bare Cu(100), surface Cu atom (bonded to H and 8 Cu, and to Si of the adsorbate; 0.1 Å above the adsorbate-free surface's top heavy atom; one of 2 alike) beside the adsorbed product of the step SiH2Cl2 → SiH2Cl* + Cl*, coverage 0.99 per nm² by PBEsol ΔSCF on r2SCAN+rVV10 geometries (remark: its lab check passed, but had no case like this; the product may have lower forms) → Cu 2p3/2 BE (vs. E_F, one-point calibration to experiment) 933.05 eV, Cu 2p3/2 BE shift from the substrate signal 0.24 eV